DFT results

## calcium iron phosphide (CaFe2P2) (space group I4/mmm)
r²SCAN + SOC results
Fe orbital moment for magnetization along [1 −1 0]: 0.050 μ_B
orbital moment per Fe atom (M ∥ c): 0.040 μ_B

## sodium lithium mercury fluoride (NaLi2HgF8) (space group P2/m)
r2SCAN results
formation enthalpy: -1.96 eV atom⁻¹